When Si3Ge (P-4m2) with a substitutional Te concentration of 1.9×10²⁰/cm³ (0.521% of Si lattice sites) (ordered-alloy crystal, periodically repeated neutral dopant, C2v site next to 2 Si and 2 Ge, fixed undoped r2SCAN cell, no spin–orbit coupling) is calculated with TASK on r2SCAN geometries (remark: not checked against measurements; another form is close in energy, and other methods may prefer it; its carriers are neither clearly free nor bound), the energy of the conduction valley at 0.33 of the way from Γ to Z relative to the band edge (undoped host) is 0.254 eV.